Computed values

r²SCAN + transition-state theory with a kT/h prefactor predicts that an O₂Si-back-bonded Si dangling bond near the SiO2/Si(110) interface (1.4 Å into the amorphous SiO2 from interface 1, total charge 0, reaction: Si-H + H′2 → Si-H′ + HH′) (remark: one path at one site in one model; the same calculation in HSE06 missed its lab check) has a log10 of the zero-point-corrected forward rate per second (at 125 °C) of -10.9, a log10 of the zero-point-corrected forward rate per second (at 400 °C) of -0.9, a log10 of the zero-point-corrected reverse rate per second (at 125 °C) of -17.2 and a log10 of the zero-point-corrected reverse rate per second (at 400 °C) of -4.7.

r²SCAN + transition-state theory with a kT/h prefactor predicts that a Si dangling bond bonded to two C atoms and one N atom near the interface between nitrided SiO2 and 4H-SiC(11-20) (0.6 Å into the 4H-SiC from interface 2, total charge 0, reaction: Si-H + HF → Si-F + H2) (remark: one path at one site in one model; not checked against measurements) has a log10 of the zero-point-corrected forward rate per second (at 125 °C) of -2.3, a log10 of the zero-point-corrected forward rate per second (at 400 °C) of 4.1, a log10 of the zero-point-corrected reverse rate per second (at 125 °C) of -11.7 and a log10 of the zero-point-corrected reverse rate per second (at 400 °C) of -1.4.

r²SCAN + transition-state theory with a kT/h prefactor gives near-interface trivalent silicon (two Si back bonds, one O back bond), HfSiO4 on Si(001) (0.7 Å into the Si from interface 1, the upper (001) face of Si against HfSiO4, total charge 0, reaction: Si• + H2 → Si-H + H) (remark: one path at one site in one model; the released atom ends up bonded, not free; the same calculation in HSE06 missed its lab check) a log10 of the zero-point-corrected forward rate per second (at 125 °C) of 6.4 and a log10 of the zero-point-corrected forward rate per second (at 400 °C) of 9.3.

r²SCAN + transition-state theory with a kT/h prefactor predicts that a defect-free In-O bonding site near the interface of an a-SiO2 film on a-InGaZnO4 (model 2) (0.2 Å into the amorphous SiO2 from interface 2, total charge 0, reaction: In-O + H2O → In-OH + H-O) (remark: one path at one site in one model; the bonds that change differ from those named; the reactants have a lower arrangement; not checked against measurements) has a log10 of the zero-point-corrected forward rate per second (at 125 °C) of 3.9 and a log10 of the zero-point-corrected forward rate per second (at 400 °C) of 7.8.

r²SCAN + transition-state theory with a kT/h prefactor gives a normal Si-Si bond near the interface between SiO2 and Si0.75Ge0.25(001) strained to the Si lattice constant (1.6 Å into the Si0.75Ge0.25 from interface 1, total charge 0, reaction: among the atoms of Si-Si + H2O, a step that breaks Si-Si and O-H and forms Si-O, Si-H and Si-O) (remark: one path at one site in one model; a more direct path may be much lower; not checked against measurements) a log10 of the zero-point-corrected forward rate per second (at 125 °C) of -15.1, a log10 of the zero-point-corrected forward rate per second (at 400 °C) of -3.5, a log10 of the zero-point-corrected reverse rate per second (at 125 °C) of -13.1 and a log10 of the zero-point-corrected reverse rate per second (at 400 °C) of -2.3.

HISS + transition-state theory with a kT/h prefactor predicts that a regular Si-N bond near the interface of Si3N4 on the polar faces of GaN (1.1 Å into the amorphous Si3N4 from interface 2, the N face, (000-1), of GaN against Si3N4, total charge 0, reaction: Si-N + H2O → Si-OH + H-N) (remark: one path at one site in one model; the bonds that change differ from those named; an end point may not be fully relaxed; may include a change elsewhere in the stack; a higher saddle may be missing; more than one step, with one saddle converged; not checked against measurements) has a log10 of the zero-point-corrected forward rate per second (at 125 °C) of -7.4 and a log10 of the zero-point-corrected forward rate per second (at 400 °C) of 1.1.